alpha-Al2O3 [R-3c], Y on Al's site next to Zr on Al's site, charge -1, spin 1, about C1 symmetry, nucleus: Al with 6 O at 1.84 to 2.02 Å, 3.55 Å from the atom with the most spin / HSE06 / e²qQ/h of ²⁷Al -7.47 MHz / quadrupole asymmetry parameter 0.23 / Voronoi spin population of the atom 0.004 electrons / s-projected spin magnetization within the atom's PAW sphere 0.002 electrons / PAW-sphere p spin population of the atom 0.002 electrons / d-projected spin magnetization within the atom's PAW sphere 0.001 electrons
wurtzite AlN [P63mc], Ru on Al's site, charge -2, spin 3/2, about C3v symmetry, nucleus: Al with 4 N at 1.82 to 1.93 Å, 2.91 Å from the atom with the most spin, mean of 3 alike / PBEsol on HSE06 geometries / e²qQ/h of ²⁷Al -6.32 MHz / Voronoi spin population of the atom 0.017 electrons